PtNi₂ (Immm) | PBE | total magnetic moment per atom: 0.59 μ_B/atom
Sr₂SnS₄ (Ama2), +2% uniaxial strain along [100] | HSE06@PBE | theoretical band gap: 3.52 eV
Pb₃Sn₂Se₂Te₃ (I4mm), +3% uniaxial strain along [110], other dimensions held | PBEsol | theoretical direct gap Eg,dir: 0.336 eV
ScCu₄In₃O₈ (C2/m), +1.6% biaxial strain in the (001) plane, other dimensions held | PBE | theoretical band gap: 0.49 eV
CoAgAl₂ (P4/mmm), on the lattice of CoCuAl2 | PBE | total magnetic moment per atom: 0.12 μ_B/atom
Y2ScInN4 (I4/mmm) | SevenNet-l3i5 (machine-learned potential) | C44: 98.40 GPa
MnVC₂ (Amm2) | PET-OMat-S (machine-learned potential) | cell volume per atom: 8.1 Å^3/atom
Sc₃InAl₄N₈ (R-3m) | rev-vdW-DF2 | hole effective mass mh* harmonically averaged over directions: 0.495 m0